Simulation summary

Rb2SrPuO4 in P2/m / r2SCAN+U / formation energy -2.7 eV per atom
C5H6O2S3Se in P2_1/c, #14 / r2SCAN+rVV10 / formation energy -0.2 eV per atom
LaPt2P2 in P4/nmm, #129 / r²SCAN / formation energy -1.1 eV per atom
CaSc2Ru in P4/mmm, #123 / r²SCAN / formation energy -0.3 eV per atom
ordered Zr0.5Ti0.5Zn in P4/mmm, #123 / r²SCAN / formation energy -0.3 eV per atom
Sc2MgZr5 in Amm2, #38 / r²SCAN / formation energy 0.1 eV per atom
C6H8Cl4N4Pd in P2_1/c, #14 / r2SCAN+rVV10 / formation energy -0.3 eV per atom
Sc5Co2IrIn2 in P4/mbm, #127 / r²SCAN / formation energy -0.5 eV per atom
C26H20N2O2S4 in P-1, #2 / r2SCAN+rVV10 / formation energy -0.1 eV per atom
NaPbAuS2 in P2/c, #13 / r2SCAN+rVV10 / formation energy -0.7 eV per atom
Am2O2At in C2/m, #12 / r²SCAN / formation energy -2.7 eV per atom
TiWNi14 in P4/mmm, #123 / r²SCAN / formation energy -0.1 eV per atom
Sr5Pd2In in I4/mcm, #140 / r²SCAN / formation energy -0.5 eV per atom
LaSnF5 in C2/c / r²SCAN / formation energy -3.5 eV per atom
Cs2CaH2F2 in I4/mmm / r²SCAN / formation energy -2.0 eV per atom
Zr3Ir2 in P-3m1, #164 / r²SCAN / formation energy -0.8 eV per atom